| Formula | Space group | Case | Method | Remark | Result |
|---|---|---|---|---|---|
| Pb6S2Se3Te | P-3m1 | In-for-Pb substitution (site 1 of 3), 1 out of 24 | DFT-r2SCAN | doubtful: the k-mesh, or the interpolation on it, may be too coarse | computed widest DOS gap near the Fermi level EF 0.650 eV |
| InAl8 | I4/mmm | - | SevenNet-0 (machine-learned potential) | - | ΔHf 0.07 eV per atom |